Simulation summary

We ran GGA-PBE on CeMnGe (P4/nmm) and found that its magnetic moment is 0.0 μ_B/atom.
We ran GGA-PBE on BaTiS3 (barium titanium sulfide) (Cmc21) and found that its magnetic moment is 0.0 μ_B/atom.
We ran r²SCAN on Sc3Ni2ZnAl3 (P-6) and found that its magnetic moment is 0.0 μ_B/atom.
We ran r2SCAN+rVV10 on YbCN2 (R-3m) and found that its magnetic moment is 0.0 μ_B/atom.